DFT results

r2SCAN predicts that IrLa₅Sn₂ [Pbam, No. 55] has an electrons per atom (filled shells, La 5d) of 2.1, a band centre from the Fermi level (filled shells, La 5d) of -1.78 eV, an electrons per atom (filled shells, La 4f) of 0.2, a band centre from the Fermi level (filled shells, La 4f) of -1.64 eV, an electrons per atom (filled shells, Ir 5d) of 7.9 and a band centre from the Fermi level (filled shells, Ir 5d) of -2.92 eV.
r2SCAN gives AuIn₁₂La₄ [Im3̄m, No. 229] a mean Bader basin volume (La) of 24.6 Å³, a mean Bader basin volume (Au) of 27.3 Å³ and a mean Bader basin volume (In) of 26.9 Å³.